Computed values

When a neutral missing Rh atom (V_{Rh}) in tetragonal SrRh4P3 (P4/mmm) (32-atom cell) is calculated with r2SCAN+SOC, the near-Fermi-level density of states (DOS, window half-width ≈ 0.4 eV) is 0.404 states/eV per atom.
We ran HSE06 on Zn substituting for Al (Zn_{Al}) (site 3 of 3) in tetragonal BaSc4Al5 (P4/mmm) (1 in 20) and found that its near-Fermi-level density of states (DOS, window half-width ≈ 0.4 eV) is 0.440 states/eV per atom.
When a neutral Au-on-Sb antisite in AuSnSb2 (I-42d) (32-atom cell) is calculated with LDA, the near-Fermi-level density of states (DOS, window half-width ≈ 0.4 eV) is 0.449 states/eV per atom.
When La substituting for Ca in Ba7Ca (Fm-3m) (1 in 4) is calculated with r²SCAN, the near-Fermi-level density of states (DOS, window half-width ≈ 0.4 eV) is 1.720 states/eV per atom.
When a neutral N vacancy (next to 4 W) in Ta2W3MoN6 (P3m1) (48-atom cell) is calculated with OFR2, the near-Fermi-level density of states (DOS, window half-width ≈ 0.4 eV) is 0.566 states/eV per atom.
When orthorhombic Hf3TiN4 (Cmmm) is calculated with r²SCAN, the near-Fermi-level density of states (DOS, window half-width ≈ 0.4 eV) is 0.376 states/eV per atom.
We ran PBEsol on Mg substituting for Mn in MnNi6Sb (P-6m2) (16.7% Mg) (remark: not the ground state) and found that its near-Fermi-level density of states (DOS, window half-width ≈ 0.4 eV) is 1.117 states/eV per atom, its spin polarization P close to the Fermi level is 6.12 %, its total spin moment ms of the cell is 22.94 μB and its maximum atom-resolved spin moment is 3.380 μB.
When a neutral Ag antisite on the Zn site (Ag_{Zn}) in hexagonal LaAg3Zn2 (P6/mmm) (36-atom cell) is calculated with r²SCAN, the near-Fermi-level density of states (DOS, window half-width ≈ 0.4 eV) is 0.543 states/eV per atom.